First-principles data

Formula, Symmetry, Theory, Density [g/cm³], Energy above competing phases [meV/atom], Cohesive energy [eV/atom], States at Fermi level [per eV per atom]
Sc1 Zn11, Pm-3m, r2SCAN, 7.02, -1, 1.85, 0.22